Simulation summary

gallium zinc oxide (amorphous, 1 Ga per 2 Zn), nearest metal to an H on metal at an O vacancy holding two H (charge 0); r2SCAN ΔSCF (remark: not checked against measurements; a learned potential made the glass; some sites include a lasting rearrangement of the glass); average Ga 2p chemical shift at 7 gallium sites from the mean gallium binding energy in the defect-free film 0.03 eV; lower end of the range of Ga 2p binding-energy shifts ΔE_b at 7 Ga sites (zero at the Ga mean of the film without defects) -0.23 eV; Ga 2p binding energy minus its mean over Ga atoms in the defect-free film, highest of 7 sites where the atom in question is Ga 0.54 eV; site-to-site variation (1σ) in the Ga 2p core-level shift across the 7 sites where the atom in question is Ga 0.25 eV; average Zn 2p chemical shift at 7 zinc sites from the mean zinc binding energy in the defect-free film 0.18 eV; lower end of the range of Zn 2p binding-energy shifts ΔE_b at 7 Zn sites (zero at the Zn mean of the film without defects) -0.38 eV
gallium zinc oxide (amorphous, 5 Ga per 1 Zn), Ga atom (with a share of the trapped electrons; neighbours O at 1.87, 1.98 and 2.02 Å; nearest metal Ga at 2.55 Å; 1.49 Å from the defect) at an O vacancy (charge 0; the missing O was bonded to 3 Ga; nearest metals Ga at 1.5 Å, Ga at 1.7 Å, Ga at 2.9 Å, Ga at 3.0 Å and Zn at 3.5 Å); HSE06 ΔSCF on r2SCAN geometries (remark: not checked against measurements; a learned potential made the glass); core-electron binding energy shift ΔCEBE of Ga 2p from the Ga mean in the defect-free film -0.27 eV